Computed values

According to DFT-LDA, monoclinic CaYO4(010) surface [Cm] (7.5 Å slab) (remark: doubtful: it includes the strain energy of another functional's geometry) has an E_surf of 1.15 J/m2.